When FePdCu2 in I-4m2 (spins up-up-down) is calculated with DFT-LDA, the net magnetization is 0.27 μ_B/atom.
When Cl6MnTi in R-3, no. 148 (+3.38% shear strain between [11-20] and [0001]) is calculated with PBEsol+SOC, the net magnetization is 0.62 μ_B/atom.
When CuF6Rb2Tl in Fm-3m, no. 225 is calculated with r²SCAN, the net magnetization is 0.05 μ_B/atom.
When CoPd6 in C2/m, no. 12 is calculated with GGA-PBEsol, the net magnetization is 0.60 μ_B/atom.
We ran r²SCAN on C4CoHgN4Se4 in I-4, no. 82 (remark: doubtful: it relaxed to a cell whose proportions differ from the given one's by over 8%) and found that its net magnetization is 0.21 μ_B/atom.
We ran r²SCAN on Co3Ni2 in P4/mmm, no. 123 (+0.75% biaxial strain in the (110) plane) and found that its net magnetization is 1.37 μ_B/atom. Experimentally, unstrained Co0.6Ni0.4 (alloy, Fm-3m) has a saturation moment per atom of 1.33 μB.
We ran GGA-PBEsol on CoPdPt2 in P4/mmm, no. 123 and found that its net magnetization is 0.73 μ_B/atom.
When CoFe2 in Cmcm, no. 63 is calculated with DFT-LDA, the net magnetization is 2.13 μ_B/atom.
We ran r²SCAN on Co5Cr2W in Cmmm, no. 65 (remark: doubtful) and found that its net magnetization is 0.40 μ_B/atom.
We ran GGA-PBEsol on Fe2Ni in P-3m1, no. 164 and found that its net magnetization is 1.86 μ_B/atom.
We ran GGA-PBEsol on Au2InMn in Pmmm, no. 47 and found that its net magnetization is 0.00 μ_B/atom.
When epsilon-Co3N (+1.6% biaxial strain in the (10-10) plane) is calculated with GGA-PBEsol, the net magnetization is 0.64 μ_B/atom.
We ran GGA-PBEsol on AlInMn2N in P4/mmm, no. 123 (on the lattice of Mn2FeInN) and found that its net magnetization is 0.49 μ_B/atom.
When Ni3Pd2Pt in R-3m, no. 166 is calculated with MS-PBEl, the net magnetization is 0.59 μ_B/atom.
When CPRu2Tb in Cmcm, no. 63 is calculated with OFR2, the net magnetization is 1.19 μ_B/atom.
We ran DFT-LDA on Cl6NaTi2 in P-31m, no. 162 and found that its net magnetization is 0.33 μ_B/atom.